Computed values

DFT-r2SCAN run on gold (No. 225), Y replacing Au at the peak of the γ-surface path for a 1/6[11-2] displacement on (111) finished: Bader charge on Y at the site closest to the fault plane = 1.86 e, nearest-neighbor distance of Y on the site nearest the fault plane = 2.925 angstrom, Bader charge on Y in the bulk-like region far from the fault = 1.85 e, d_NN(Y) far from the fault = 2.948 angstrom, V_rel (far from the fault) = 8.4 Å3